Calculated properties

rev-vdW-DF2//r²SCAN+rVV10 run on initially bare tetragonal SrTiO3(001), SrO-ended, after replacing 14.9 O per nm² by S, reaction O(surface) + 1/2 S2(g) → S(surface) + 1/2 O2(g), 1.21 nm² surface cell (remark: not checked against measurements; a rebuilt layer, which a real surface needn't reach; the slab may be too thin) finished: mean reaction energy (from zero up to this coverage) = 2.00 eV
DLPNO-CCSD(T)/CBS//B3LYP-D4 plus ωB97M-V/SMD solvation run on Si-O bond-breaking step in wet etching of SiO2 (modeled by the Si(OH)F2-OSiH3 cluster) by liquid water, in neat water with 2 additional explicit waters, associative route (remark: this method missed its lab check) finished: Gibbs energy of the product complex relative to the separated reactants (25 °C) = 23.3 kJ/mol
HSE06 on r²SCAN+rVV10 geometries run on rutile TiO2 with 2 In for Ti and 1 Mo for Ti in 16 formula units, lowest arrangement found, stress-free, space group P1 (remark: not checked against measurements; the rutile cell can't hold a distortion that may lower it) finished: theoretical band gap = 3.11 eV
r²SCAN ΔSCF on r²SCAN+rVV10 geometries run on pristine am-Al2O3 surface, Cl atom (bonded to Ti; Cl-Ti 2.23 Å) of intact adsorbed TiCl4, areal coverage of 0.90 per square nanometer (remark: its lab check passed, but had no case like this; one small patch, and a learned potential made the glass; at best metastable, as a reacted form is lower) finished: core-level Cl 2p3/2 binding energy (from the vacuum level of the adsorbate-free surface, calibrated to one measured line) = 204.14 eV
DFT-PBEsol run on (Be, Ge)-codoped AlN in the rocksalt structure (4.17% and 4.17% of cation sites, respectively), fully relaxed, single Al44Be2Ge2N48 SQS (remark: not checked against measurements) finished: lattice constant a = 4.045 Å
DFT-PBEsol run on wurtzite GaN alloyed with Gd at 33.3% of the cation sites, (0001) layer under equibiaxial strain of +2%, one Ga32Gd16N48 special quasi-random cell, domain-wall-free polarity inversion through the h-BN-like layered structure (remark: not checked against measurements) finished: switching barrier = 259.1 meV per formula unit, energy of the reversed state relative to the start, with the dopants left in place = -0.1 meV per formula unit
HISS + one-dimensional multiphonon theory with HSE06 coupling run on diamond cubic silicon (space group Fd-3m, No. 227), complex formed by substitutional As and substitutional Sb, μ_tot(q = +1) = 1 μB, μ_tot(q = 0) = 0 μB (remark: it has rearranged away from the named sites; the pair isn't bound at some charges; one vibration describes it poorly; from an extrapolated curve; such values missed their lab check badly, and real capture can be far faster) finished: direct multiphonon capture cross-section at 300 K (hole capture at charge 0) = 1.1e-15 cm²
PBEsol ΔSCF on r²SCAN geometries run on 4H-silicon carbide, complex formed by an Al-on-Si substitution and a vanadium-on-Si substitution, 4H polytype, charge 0, on the Si site with 4 C at 1.89 to 1.90 Å and the Si site with 4 C at 1.88 to 1.89 Å, atom: C with 1 V at 1.88 Å, 2 Si at 1.88 Å and 1 Al at 2.03 Å, 1.9 Å from the defect (remark: such values missed their lab check) finished: core-level C 1s binding-energy shift (relative to the same site in the perfect crystal) = -0.31 eV, core-level C 1s binding-energy shift (relative to the mean over C's sites in the perfect crystal) = -0.29 eV
rev-vdW-DF2 run on atomic Cl adsorbed on Al/Rh-terminated RhAl(110) precovered with 4.9 AlCl per nm², 1.01 nm² cell (remark: this method missed its lab check on clean surfaces; an adsorbed state may be short-lived) finished: adsorption energy (negative if bound) = -3.26 eV, change in adsorption energy from the clean surface (positive if weaker) = 0.29 eV
DFT (r2SCAN) run on am-Ga2O3, O atom (bonded to 4 Ga; to 3 Ga without the defect; 3.07 Å from the defect) at an O vacancy with one H 2.5 Å away (charge -1; as H on metal; the missing O was bonded to 3 Ga; the metals nearest to the vacant site are Ga at 1.1 Å, Ga at 1.6 Å, Ga at 2.5 Å, Ga at 3.1 Å and Ga at 3.4 Å) (remark: such values missed their lab check; a learned potential made the glass; metals trap two of the electrons) finished: quadrupole coupling C_Q of ¹⁷O = -2.27 MHz, field-gradient asymmetry η = 0.68
hybrid DFT (HSE06) run on 2H-WSe2 (space group P63/mmc), P on Se's site next to a vacancy of Se, 2H polytype, at the measured lattice, charge -1, C1 symmetry, local vibrational mode: the 3rd highest of 3 (remark: may lie within the host's longitudinal optical band) finished: harmonic wavenumber = 325 cm-1
ωB97M-V/SMD//B3LYP-D4 run on the aqueous cleavage of the In-N bond of In(OH)2(H2O)-NH2 (a cluster model of InN) by acid hydrolysis with H3O⁺, 3 further explicit waters, etchant at 1 mol/L, hydrolysis (remark: this method missed its lab check; the metal has fewer neighbors than in many solids, so may react far more easily than its film; the metal may hold too few waters; ωB97M-V's barriers on metals are below measured ones) finished: Gibbs energy barrier at 25 °C (largest rise from the reactants or any minimum reached first) = 55.3 kJ/mol, log10 of the Eyring rate per bond in s⁻¹ (25 °C, 1 mol/L of etchant) = 3.1